layered hexagonal ZnS doped with 4.17 cat% Cd, held flat, fully relaxed, single Zn46Cd2S48 SQS
functional: HSE06 on r2SCAN+rVV10 geometries
remark: not checked against measurements
valence-band maximum relative to that of the wurtzite phase, aligned at the anions: 0.07 eV
conduction-band offset relative to the wurtzite phase, aligned at the anions: -0.78 eV

B1-phase ZnS with Cd occupying 41.7% of cation sites, fully relaxed, single Zn28Cd20S48 SQS
functional: HSE06 on r2SCAN+rVV10 geometries
remark: not checked against measurements
valence-band maximum relative to that of the wurtzite phase, aligned at the anions: 0.09 eV
conduction-band offset relative to the wurtzite phase, aligned at the anions: -0.64 eV